r2SCAN+rVV10 run on O₂ on H-terminated Ge(111), all top-layer Ge dangling bonds capped by H, coverage 0.80 per nm², reacted: O2H (with H from the surface, on Ge) (remark: not checked against measurements; other products may be lower) finished: reactive adsorption energy from the gas (negative if exothermic) = -1.56 eV
ωB97M-V//r2SCAN+rVV10 run on CF2 adsorbed on 4H-SiC(000-1), with one H on each top C atom, coverage 1.02 per nm², reacted: CHF2 (with H from the surface, on C) (remark: not checked against measurements; other products may be lower) finished: reactive adsorption energy from the gas (negative if exothermic) = -2.61 eV